First-principles data

1. gaseous 2,2,2-trifluoroethanol (CF3CH2OH), O atom (bonded to H and C), gas phase, single molecule: r2SCAN on r2SCAN+rVV10 geometries Bader charge on O in the ground state -1.18 e, net Bader charge of the core-ionized oxygen atom, core-hole charge included -0.73 e
2. monoclinic hafnia, N–F complex (N_i–F_O), O site (3 × Hf, 2.04–2.14 Å), q = 0: r2SCAN (remark: such values missed their lab check, which had only other elements) Hf 4f initial-state CLS (binding-energy scale, perfect-crystal reference) of one atom at a distance of 1.6 Å from the defect centre -0.04 eV, initial-state ΔBE(Hf 4f) w.r.t. perfect crystal (one atom at r = 2.7 Å from defect center, 3rd highest value of 3 site types at this r) -0.43 eV, initial-state Hf 4f core-level binding energy shift relative to the pristine crystal for an atom 2.7 Å from the defect center (2nd highest value among 3 inequivalent site types at that distance) -0.16 eV, initial-state Hf 4f core-level binding-energy shift relative to the perfect crystal (single atom 2.7 Å from the defect center, highest value among 3 inequivalent sites at that distance) 0.47 eV, Hf 4f initial-state CLS (binding-energy scale, perfect-crystal reference) of one atom at a distance of 3.6 Å from the defect centre 0.21 eV
3. Ba-substituted perovskite SrTiO3 (4 Ba on Sr sites per 8 formula units), one SQS realization, cell and ions fully relaxed at 0 GPa, Cc, axes apc ≤ bpc ≤ cpc: PBEsol (remark: the same calculation in PBEsol on the r2SCAN+rVV10 structure missed its lab check) ion-clamped dielectric constant in the a direction 6.15, ion-clamped dielectric constant along b 6.15, electronic (ion-clamped) permittivity along c 6.08
4. gas-phase reaction CH2CHCCH → CH2CCCH + H: CCSD(T)//PBE0-D3(BJ) reaction enthalpy at 298 K 423.4 kJ mol⁻¹
5. Hf0.5Zr0.5O2 (Pca2₁) doped with Si at 6.25% of the cation sublattice, Hf15Zr15Si2O64 SQS supercell, one configuration, matched to the polar phase's (111) plane at -1% biaxial strain, own lowest-energy orientation: LDA (remark: not checked against measurements) ΔE relative to the polar Pca2_1 film 0.0 meV per formula unit
6. neutral Tc atom interacting with a neutral Pb atom in vacuum, lowest-lying state found, measured from the free-atom dissociation limit: scalar-relativistic MP2 (remark: not checked against measurements; lacks spin-orbit coupling, which matters here) interaction energy ΔE_int at 1.1 Å 191.1 eV, interaction energy ΔE_int at 1.2 Å 125.8 eV, interaction energy ΔE_int at 1.3 Å 83.20 eV, interaction energy ΔE_int at 1.4 Å 54.71 eV, interaction energy ΔE_int at 1.6 Å 23.26 eV, interaction energy ΔE_int at 1.8 Å 8.471 eV
7. reaction O2* → 2 O* on Mo/Si-terminated tetragonal MoSi2(110): optB88-vdW//rev-vdW-DF2 (remark: not checked against measurements) reaction energy E_rxn, non-interacting separate adsorbates -4.10 eV
8. Ru [P63/mmc], jump of one solute Pd atom into a neighboring Ru vacancy, 2.7 Å jump with fractional vector 1, 1, 0: RPBE (remark: not checked against measurements) activation barrier for the jump 1.71 eV
9. gaseous MoCl4(NMe2), name: tetrachloro(dimethylamido)molybdenum: binary-encounter-Bethe (BEB) theory on Hartree-Fock orbitals with an ωB97M-V threshold (remark: not checked against measurements; Hartree-Fock's electronic state may differ from DFT's) ionization rate constant Kiz for Maxwellian electrons at Te = 2 eV 5.5e-16 m³/s, ionization rate constant Kiz for Maxwellian electrons at Te = 3 eV 4.6e-15 m³/s, ionization rate constant Kiz for Maxwellian electrons at Te = 5 eV 3e-14 m³/s, ionization rate constant Kiz for Maxwellian electrons at Te = 10 eV 1.6e-13 m³/s
10. quartz (silica) [P3221, No. 154], H–F complex (H_i–F_i), charge 0, C1 symmetry, atom: the defect's H, with 1 O as neighbours: r2SCAN ωE (stiffest axis, all other atoms clamped) 3563 cm-1, ν̃_E (intermediate-stiffness axis, all other atoms fixed) 966 cm-1, Einstein wavenumber along the softest principal axis (all other atoms fixed) 459 cm-1
11. the reaction CHC* → CH* + C* on Si-terminated HfSi(210) (axes b < c < a): harmonic transition-state theory on RPBE//rev-vdW-DF2 (remark: the surface itself rearranges) decadic logarithm of the forward rate coefficient in s⁻¹ at 200 °C -5.2, decadic logarithm of the forward rate coefficient in s⁻¹ at 300 °C -2.0, decadic logarithm of the forward rate coefficient in s⁻¹ at 400 °C 0.3, 300 °C reverse rate constant per site at unit coverages, log10(k/s⁻¹) 3.4
12. gaseous Zn(OH)(acac), name: (acetylacetonato)(hydroxo)zinc: binary-encounter-Bethe (BEB) theory on Hartree-Fock orbitals with an ωB97M-V threshold (remark: not checked against measurements) maximum total ionisation cross section by electron impact 17.1 Å², E(σ_max) for electron-impact ionization 91 eV
13. Si32P4O74 model of phosphosilicate glass with one phosphorus atom per eight silicon atoms, reaction Si-O + HBr → Si-Br + H-O of one molecule with one Si-O bond, one typical bond, r = 1.62 Å, θ(Si–O–Si) = 148°, nearest neighbors of attacked Si: 4 O, of leaving O: 2 Si: rev-vdW-DF2 on r2SCAN+rVV10 geometries (remark: the same calculation in r2SCAN+rVV10 missed its lab check on reaction energies; the glass is a bond-switching model) reaction energy relative to the gas-phase molecule and the pristine glass (negative = exothermic) 1.19 eV
14. AlH2(CH2CHCH2)/RhAl(110) with mixed Al/Rh termination: detailed balance with unit sticking on r2SCAN+rVV10//rev-vdW-DF2 (remark: the same calculation in rev-vdW-DF2 missed its lab check on binding energies) log10 of the desorption rate constant in s⁻¹ at 200 °C -21.7, log10 of the desorption rate constant in s⁻¹ at 300 °C -15.1, log10 of the desorption rate constant in s⁻¹ at 400 °C -10.5
15. 5-layer MoS2 with AbA BaB AcA CbC BcB stacking, stacking notation starts at the bottom, capitals mark anions: rev-vdW-DF2 (remark: not checked against measurements) lattice constant set equal to that of the freestanding monolayer 3.163 Å, interlayer binding energy per van der Waals gap 22.72 meV/Å^2, potential step (top vacuum minus bottom vacuum) -126.6 mV, P_2D (out of plane, positive upward) -1.121 pC/m
16. cadmium telluride (CdTe) [F-43m, No. 216], cleavage along the (111) plane, complementary Cd- and Te-terminated surfaces, initial interplanar distance 2.84 Å at the cleavage plane: r2SCAN+rVV10 on r2SCAN geometries (remark: not checked against measurements; may depend on the slab's thickness) relaxed work of separation W_sep in the 1×1 surface cell (both surfaces combined) 1.586 J/m^2, unrelaxed work of separation (both surfaces combined) 1.778 J/m^2
17. monoanion [Fe(CN)3(H2O)3]⁻ in water solution, octahedral, quintet, ligand bound by 3 C; ligand, in any protonation state: cyanide: B3LYP-D4/C-PCM with no outer waters (remark: a species may have a lower form) highest normal-mode frequency (harmonic) 3837 cm-1
18. single Cu atom on freestanding 1H-TaS2 monolayer with one S vacancy in the top S layer, activated state for permeation through the membrane: rev-vdW-DF2 deformation energy of the sheet 3.13 eV
19. Ruddlesden-Popper Sr2HfO4, (001) film at 0% biaxial strain, space group P42/ncm, the ideal Ruddlesden-Popper cell's axes a ≤ b: LDA (remark: not checked against measurements) lattice parameter along the a axis 4.077 Å, cell parameter along the b axis 4.077 Å, c 12.314 Å, volume per f.u. 102.35 Å3, ⟨B–X–B⟩ angle (B = octahedral cation, X = bridging anion) 169.8 degrees
20. gas-phase reaction Sr(OEt)2 → Sr(OH)(OEt) + C2H4: r2SCAN-D4//PBE0-D3(BJ) (remark: not checked against measurements) reaction enthalpy at 298 K 63.8 kJ mol⁻¹
21. otherwise clean silicon(001)-2×1 with one gallium atom in the nearest like top site not bonded to the site, reaction H* + H* → H2(g) (recombinative desorption) at neighbouring atoms of two dimers in one row (Si-H and Si-H), cell cross-section 2.36 nm² parallel to the surface: transition-state theory on rev-vdW-DF2//r2SCAN+rVV10 (remark: r2SCAN+rVV10 missed its lab check on barriers; a bare dimer is flat rather than buckled in some state) log10 k (k in s⁻¹) at 400 °C -0.4, log10 k (k in s⁻¹) at 600 °C 2.9, log10 k (k in s⁻¹) at 800 °C 5.0, log10 k (k in s⁻¹) at 1000 °C 6.5
22. reaction Ir(CH2CHCHCH2)Cp(g) + 121/12 O2(g) → Ir(s) + 9 CO2(g) + 10/3 H2(g) + 13/6 H2O(g): ωB97M-V with measured sublimation enthalpies (remark: this method missed its lab check) heat of reaction at 298 K (ΔH) -43.85 eV
23. interstitially dissolved F at the (112)[1-10] symmetric tilt boundary in θ-CuAl2, solute coverage of one atom per 0.83 nm²: PBEsol (remark: not checked against measurements; the fracture surfaces are metastable) Δ(2γ_int) per solute atom in the Rice-Wang model, solute at its most stable site on either fracture surface (negative = embrittling) -1.47 eV
24. Ag(111) surface carrying 20.8 adsorbed chlorine atoms per nm², with no termination before adsorption, reaction 1/2 Cl2(g) → Cl(surface), simulation cell with a 0.86 nm² cross-section parallel to the surface: r2SCAN+rVV10 (remark: this method missed its lab check; a rebuilt layer, which a real surface needn't reach) mean reaction energy between zero coverage and this coverage -1.41 eV, avg. reaction energy, initial coverage 13.9 nm⁻², final coverage as stated -1.18 eV
25. disilicon dinitride oxide (Si2N2O) [Cmc21, No. 36], H–C complex (H_i–C_N), charge 0, atom: N with 3 Si at 1.73 to 1.74 Å, 2.7 Å from the defect: r2SCAN ΔSCF (remark: such values missed their lab check) N 1s core-electron binding energy shift (ΔCEBE) relative to the pristine lattice 0.14 eV, N 1s BE shift due to initial-state effects, relative to the perfect lattice 0.20 eV, final-state contribution to the N 1s core-level shift relative to the perfect crystal -0.06 eV
26. amorphous Al2O3 surface with an OH density of 7.2 nm⁻², reaction MoCl5 → MoCl4* + Cl* at a full inhibitor layer of 1,3-diisopropylimidazol-2-ylidene (bound by IiPr → IiPr*; 0.9 per nm²), cell footprint 1.11 nm²: r2SCAN+rVV10 (remark: not checked against measurements; a product has no bond to the surface, and might desorb; a surface atom is drawn up, over an unknown barrier; one patch of a glass that a learned potential made; the slab has a lower form) final-state energy with products adsorbed, relative to reactants at infinite separation -2.42 eV
27. amorphous InGaZnO4 of low density (4.75 g/cm³), O atom (neighbours Ga at 1.79 Å (which has 4 O), Zn at 1.90 Å (4 O), Zn at 1.92 Å (4 O)), defect-free, quenched sample 4, 1 eV broadening, energy scale calibrated to ZnO's measured peak: LAK with a full core hole on r2SCAN geometries (remark: not checked against measurements; a learned potential made the glass) O K-edge absorption cross section at the 1st of 2 peaks 0.88 Mb, O K-edge XAS peak cross-section (peak 2 of 2) 0.66 Mb
28. the gas-phase ligand exchange WCl6 + BH3 → WHCl5 + BH2Cl: CCSD(T)//ωB97X-D3(BJ) (remark: not checked against measurements) enthalpy of reaction at 298 K -21.0 kJ mol⁻¹
29. β-gallium(III) oxide [C2/m, No. 12], Fe-for-Ga substitution, 6-fold O-coordinated Ga site, mean distance 2.00 Å, total magnetic moment 4 μB for q = +1 and 5 μB for q = 0: HISS (remark: the spin is unsure) ΔQ (+1/0) 2.23 amu^½ Å, max. atomic displacement, +1/0 0.16 Å
30. single gold adatom on the silicon (100)-(2×1) surface with one chlorine atom bonded to every dimer atom: PBEsol (remark: the same calculation in r2SCAN+rVV10 missed its lab check on metal adatoms; it lies within the top layers, so is no ordinary adatom) adatom adsorption energy, E_ads = E(slab+atom) − E(slab) − E(atom) -2.280 eV
31. gas-phase ion-pair formation e⁻ + RuMeCl3 → RuMeCl2⁺ + Cl⁻ + e⁻: r2SCAN-D4//ωB97X-D3(BJ) (remark: not checked against measurements; a ground state's spin is unsure) thermochemical threshold at 0 K 8.05 eV
32. non-crystalline In2O3, O atom (bonded to 3 In; 2.69 Å from the defect) at interstitial H (charge -1; as H on metal; nearest metals In at 1.9 Å, In at 1.9 Å, In at 2.7 Å, In at 2.7 Å and In at 3.4 Å): r2SCAN (remark: not checked against measurements; a learned potential made the glass; usually not the lowest form at this charge; includes a lasting rearrangement of the glass; without the cell's charged background, about 0.2 eV higher per unit of positive charge; with the core hole its sign may differ) O 1s binding energy shift without final-state effects, relative to the O average in the defect-free film -0.60 eV, initial-state O 1s core-level binding energy shift relative to the same atom in the defect-free structure -0.07 eV